First-principles data

bare Ru(0001) slab, reaction Hf(OtBu)4 → C16H35HfO4* + H* (by C-H scission; Hf(OtBu)4 = tetrakis(tert-butoxo)hafnium) at a full inhibitor layer of butanethiol (bound by BuSH → C4H9S* + ½ H2; 5.7 per nm²), 1.57 nm² supercell, gas pressure 10 Pa by transition-state theory on rev-vdW-DF2//r2SCAN+rVV10 (remark: not checked against measurements; from a constrained structure, not a true saddle; the inhibitors move aside, over an unknown barrier; with estimated vibrations) -> Ea(from adsorbed state, 250 °C) in the Arrhenius rate law 4.91 eV, common logarithm of the forward reaction rate coefficient (per second, from the adsorbed state) at 250 °C -35.9, log10 of the reactive uptake coefficient at 250 °C -51.5
bare Mo(110), reaction MoO2Cl2 → MoO2Cl* + Cl* at a full inhibitor layer of chlorotrimethylsilane (bound by SiMe3Cl → SiC3H9* + Cl*; 2.0 per nm²), 1.54 nm² cell, gas at 10 Pa by transition-state theory on optB88-vdW//r2SCAN+rVV10 (remark: not checked against measurements; an unconfirmed saddle; the inhibitors move aside, over an unknown barrier; with estimated vibrations) -> Ea(from adsorbed state, 400 °C) in the Arrhenius rate law 0.17 eV, common logarithm of the forward reaction rate coefficient (per second, from the adsorbed state) at 400 °C 12.0, log10(k_rev/s⁻¹) at 400 °C 9.7, log10 of the forward rate per site in s⁻¹ at 400 °C, ignoring the reverse reaction 4.2
a-TiO2 slab with 4.1 surface OH per nm², reaction O-H* + Ti(NMe2)4 → O-Ti(NMe2)3* + HNMe2 (Ti(NMe2)4 = tetrakis(dimethylamido)titanium) at a full inhibitor layer of bis(dimethylamino)dimethylsilane (bound by SiMe2(NMe2)2 + H* → SiC4H12N* + C2H7N; 2.0 per nm²), 1.46 nm² supercell, gas pressure 10 Pa by transition-state theory on r2SCAN+rVV10 (remark: not checked against measurements; one patch of a glass that a learned potential made; with estimated vibrations) -> Ea(from adsorbed state, 250 °C) in the Arrhenius rate law 0.48 eV, log10 of the prefactor of the reaction from the adsorbed state in s⁻¹ at 250 °C 8.9, common logarithm of the forward reaction rate coefficient (per second, from the adsorbed state) at 250 °C 4.3, log10(k_rev/s⁻¹) at 250 °C 9.8, log10 of the reactive uptake coefficient at 250 °C -7.2
amorphous Si3N4 film surface with NH2 and NH site densities of 4.3 and 4.3 nm⁻², respectively, reaction N-H* + Hf(NMe2)4 → N-Hf(NMe2)3* + HNMe2 (Hf(NMe2)4 = tetrakis(dimethylamido)hafnium) at a full inhibitor layer of 2,2,6,6-tetramethyl-3,5-heptanedione (enol) (bound by Hthd + NH2* → C11H19O2* + NH3; 1.7 per nm²), less one molecule per cell,, 1.16 nm² supercell, gas pressure 10 Pa by transition-state theory on r2SCAN+rVV10 (remark: not checked against measurements; its edge-sharing tetrahedra may be unusually reactive; one patch of a glass that a learned potential made; the reference layer relaxed to a lower form; the slab has a lower form; with estimated vibrations) -> Ea(from adsorbed state, 250 °C) in the Arrhenius rate law 0.98 eV, log10 of the prefactor of the reaction from the adsorbed state in s⁻¹ at 250 °C 7.4, common logarithm of the forward reaction rate coefficient (per second, from the adsorbed state) at 250 °C -2.0, log10(k_rev/s⁻¹) at 250 °C 3.8, log10 of the reactive uptake coefficient at 250 °C -12.0
a-Al2O3 slab with 7.2 surface OH per nm², reaction [C2H5O]* + MoO2Cl2 → Cl* + [C2H5O]MoO2Cl at a full inhibitor layer of ethanol (bound by EtOH + OH* → C2H5O* + H2O; 5.4 per nm²), 1.11 nm² supercell, gas pressure 10 Pa by transition-state theory on rev-vdW-DF2//r2SCAN+rVV10 (remark: not checked against measurements; an unconfirmed saddle; one patch of a glass that a learned potential made; the slab has a lower form; with estimated vibrations) -> Ea(from adsorbed state, 400 °C) in the Arrhenius rate law 0.28 eV, common logarithm of the forward reaction rate coefficient (per second, from the adsorbed state) at 400 °C 11.1, log10(k_rev/s⁻¹) at 400 °C 11.0, log10 of the reactive uptake coefficient at 400 °C -2.3
bare Pt(111) slab, reaction Ru(tmm)(CO)3 → C7H5O3Ru* + H* (by C-H scission; Ru(tmm)(CO)3 = tricarbonyl(trimethylenemethane)ruthenium) at a full inhibitor layer of butanethiol (bound by BuSH → C4H9S* + ½ H2; 5.4 per nm²), less one molecule per cell,, 1.67 nm² supercell, gas pressure 10 Pa by transition-state theory on optB88-vdW//r2SCAN+rVV10 (remark: not checked against measurements; an unconfirmed saddle; with estimated vibrations) -> Ea(from adsorbed state, 250 °C) in the Arrhenius rate law 1.29 eV, common logarithm of the forward reaction rate coefficient (per second, from the adsorbed state) at 250 °C -0.7, log10(k_rev/s⁻¹) at 250 °C 8.9, log10 of the reactive uptake coefficient at 250 °C -11.6
a-HfO2 slab with 6.7 surface OH per nm², reaction O-H* + Hf(NMe2)4 → O-Hf(NMe2)3* + HNMe2 (Hf(NMe2)4 = tetrakis(dimethylamido)hafnium) at a full inhibitor layer of ethanethiol (bound by EtSH + OH* → C2H5S* + H2O; 3.3 per nm²), less one molecule per cell,, 1.19 nm² supercell, gas pressure 10 Pa by transition-state theory on HSE06-D3(BJ)//r2SCAN+rVV10 (remark: not checked against measurements; an unconfirmed saddle; one patch of a glass that a learned potential made; with estimated vibrations) -> Ea(from adsorbed state, 250 °C) in the Arrhenius rate law 0.05 eV, common logarithm of the forward reaction rate coefficient (per second, from the adsorbed state) at 250 °C 9.4, log10(k_rev/s⁻¹) at 250 °C 11.5, log10 of the reactive uptake coefficient at 250 °C 0.0
hydroxylated m-ZrO2(-111) with 4.5 × 10¹⁴ bridging OH/cm², reaction O-H* + HfCp2Me2 → O-Hf(C5H5)2Me* + CH4 (HfCp2Me2 = bis(cyclopentadienyl)dimethylhafnium), 1.33 nm² supercell, gas pressure 10 Pa by transition-state theory on rev-vdW-DF2//r2SCAN+rVV10 (remark: this method missed its lab check on sticking probabilities; includes a rearrangement of the surface) -> Ea(from adsorbed state, 250 °C) in the Arrhenius rate law 0.37 eV, common logarithm of the forward reaction rate coefficient (per second, from the adsorbed state) at 250 °C 8.4
bare Co(0001) slab, reaction MoCl5 → MoCl5* (between the inhibitors) at a full inhibitor layer of acetylacetone (enol) (bound by Hacac → C5H7O2* + ½ H2; 2.7 per nm²), 1.47 nm² supercell, gas pressure 10 Pa by transition-state theory on r2SCAN+rVV10 (remark: not checked against measurements; each molecule is taken to wait as the bound ion; from a constrained structure, not a true saddle; the adsorbed precursor is ionized, so this holds only at about one per cell; the inhibitors move aside, over an unknown barrier; the top may be a constrained point on the way into the layer; with estimated vibrations) -> Ea(from adsorbed state, 400 °C) in the Arrhenius rate law 1.69 eV, log10 of the prefactor of the reaction from the adsorbed state in s⁻¹ at 400 °C 12.5, common logarithm of the forward reaction rate coefficient (per second, from the adsorbed state) at 400 °C -0.1, log10 of the forward rate per site in s⁻¹ at 400 °C, ignoring the reverse reaction -0.1
bare Cu(111) slab, reaction [C6H5N]H* + RuO4 → [C6H5N]ORuO2(OH)* at a full inhibitor layer of aniline (bound by aniline → C6H6N* + ½ H2; 5.4 per nm²), 1.48 nm² supercell, gas pressure 10 Pa by transition-state theory on r2SCAN+rVV10 (remark: not checked against measurements; with estimated vibrations) -> Ea(from adsorbed state, 250 °C) in the Arrhenius rate law 0.66 eV, log10 of the prefactor of the reaction from the adsorbed state in s⁻¹ at 250 °C 11.6, common logarithm of the forward reaction rate coefficient (per second, from the adsorbed state) at 250 °C 5.2, log10(k_rev/s⁻¹) at 250 °C -2.6, log10 of the reactive uptake coefficient at 250 °C -5.2
bare Si(100), with buckled dimers (p(2×2)), reaction B2H6 → B2H5* + H*, 1.18 nm² cell, gas at 10 Pa by transition-state theory on rev-vdW-DF2//r2SCAN+rVV10 (remark: this method missed its lab check on sticking probabilities; a lower path may exist; other bonds change too) -> Ea(from adsorbed state, 250 °C) in the Arrhenius rate law 0.02 eV, common logarithm of the forward reaction rate coefficient (per second, from the adsorbed state) at 250 °C 11.5, log10(k_rev/s⁻¹) at 250 °C 0.7, log10 of the forward rate per site in s⁻¹ at 250 °C, ignoring the reverse reaction 3.7
bare W(110), reaction HCOOH → CHO2* + H* (by C-H scission), 1.13 nm² cell, gas at 10 Pa by transition-state theory on r2SCAN+rVV10 (remark: this method missed its lab check on sticking probabilities) -> Ea(from adsorbed state, 250 °C) in the Arrhenius rate law 0.36 eV, log10 of the prefactor of the reaction from the adsorbed state in s⁻¹ at 250 °C 13.8, common logarithm of the forward reaction rate coefficient (per second, from the adsorbed state) at 250 °C 10.3, log10(k_rev/s⁻¹) at 250 °C 3.8, log10 of the reactive uptake coefficient at 250 °C 0.0
Si0.5Ge0.5(100), with OH on each dimer's Si and H on its Ge, on alternate sides of the row, reaction BuSH → SBu* + H* (by S-H scission, opening one of the surface's Si-Ge bonds; BuSH = butanethiol), 1.22 nm² supercell, gas pressure 10 Pa by transition-state theory on r2SCAN+rVV10 (remark: this method missed its lab check on sticking probabilities; one random arrangement of the alloy) -> Ea(from adsorbed state, 250 °C) in the Arrhenius rate law 1.23 eV, log10 of the prefactor of the reaction from the adsorbed state in s⁻¹ at 250 °C 12.1, common logarithm of the forward reaction rate coefficient (per second, from the adsorbed state) at 250 °C 0.3, log10(k_rev/s⁻¹) at 250 °C -0.7, log10 of the forward rate per site in s⁻¹ at 250 °C, ignoring the reverse reaction -7.1
methylated amorphous SiO2 (a model of SiOCH), with 2.8 Si-CH3 and 1.4 OH per nm², reaction [C4H9O3P]H* + MoO2Cl2 → [C4H9O3P]MoO2Cl* + HCl at a full inhibitor layer of butylphosphonic acid (bound by BuPO3H2 + OH* → PC4H10O3* + H2O; 0.7 per nm²), 1.45 nm² cell, gas at 10 Pa by transition-state theory on optB88-vdW//r2SCAN+rVV10 (remark: not checked against measurements; from a constrained structure, not a true saddle; one patch of a glass that a learned potential made; the constraint may raise the top; the slab may have a lower form; with estimated vibrations) -> Ea(from adsorbed state, 400 °C) in the Arrhenius rate law 0.52 eV, common logarithm of the forward reaction rate coefficient (per second, from the adsorbed state) at 400 °C 9.3, log10 of the reactive uptake coefficient at 400 °C -1.8
clean (100)-oriented TiN surface, reaction MoCl5 → MoCl5* (between the inhibitors) at a full inhibitor layer of aniline (bound by aniline → C6H6N* + ½ H2; 4.5 per nm²), 1.78 nm² supercell, gas pressure 10 Pa by transition-state theory on r2SCAN+rVV10 (remark: not checked against measurements; from a constrained structure, not a true saddle; its electronic state is in doubt; the adsorbed precursor is ionized, so this holds only at about one per cell; the top may be a constrained point on the way into the layer; with estimated vibrations) -> Ea(from adsorbed state, 400 °C) in the Arrhenius rate law 1.25 eV, log10 of the prefactor of the reaction from the adsorbed state in s⁻¹ at 400 °C 12.2, common logarithm of the forward reaction rate coefficient (per second, from the adsorbed state) at 400 °C 2.8, log10 of the forward rate per site in s⁻¹ at 400 °C, ignoring the reverse reaction -1.9
model native oxide of Cu: Cu2O(100), bridging OH coverage 5.6 per nm², reaction HfCl4 → HfCl3* + Cl* at a full inhibitor layer of aniline (bound by aniline + OH* → C6H6N* + H2O; 4.2 per nm²), less one molecule per cell,, 1.43 nm² supercell, gas pressure 10 Pa by transition-state theory on HSE06-D3(BJ)//r2SCAN+rVV10 (remark: not checked against measurements; a lower path may exist; from a constrained structure, not a true saddle; the top may be a constrained point on the way into the layer; with estimated vibrations) -> Ea(from adsorbed state, 250 °C) in the Arrhenius rate law 0.72 eV, common logarithm of the forward reaction rate coefficient (per second, from the adsorbed state) at 250 °C 6.5, log10(k_rev/s⁻¹) at 250 °C 0.2, log10 of the forward rate per site in s⁻¹ at 250 °C, ignoring the reverse reaction 4.1
AlN(0001), with NH2 on three in four of the top Al atoms and NH3 on the rest, reaction N-H* + Hf(MeCp)2Me2 → N-Hf(MeCp)2Me* + CH4 (with that N pulled off the surface in the product's settled form, so that the unit has no bond to the surface; Hf(MeCp)2Me2 = dimethylbis(methylcyclopentadienyl)hafnium), 1.00 nm² cell, gas at 10 Pa by transition-state theory on optB88-vdW//r2SCAN+rVV10 (remark: r2SCAN+rVV10 missed its lab check on sticking probabilities; the polar slab has an unscreened field; the saddle covers only part of the step) -> Ea(from adsorbed state, 250 °C) in the Arrhenius rate law 2.06 eV, common logarithm of the forward reaction rate coefficient (per second, from the adsorbed state) at 250 °C -8.4, log10 of the reactive uptake coefficient at 250 °C -17.8
a-Ta2O5 slab with 4.7 surface OH per nm², reaction [C4H9O3P]H* + Hf(NMe2)4 → [C4H9O3P]Hf(NMe2)3* + HNMe2 (Hf(NMe2)4 = tetrakis(dimethylamido)hafnium) at a full inhibitor layer of butylphosphonic acid (bound by BuPO3H2 + OH* → PC4H10O3* + H2O; 4.7 per nm²), 1.27 nm² supercell, gas pressure 10 Pa by transition-state theory on rev-vdW-DF2//r2SCAN+rVV10 (remark: not checked against measurements; an unconfirmed saddle; one patch of a glass that a learned potential made; the slab has a lower form; with estimated vibrations) -> Ea(from adsorbed state, 250 °C) in the Arrhenius rate law 1.09 eV, common logarithm of the forward reaction rate coefficient (per second, from the adsorbed state) at 250 °C 0.4, log10 of the reactive uptake coefficient at 250 °C -15.9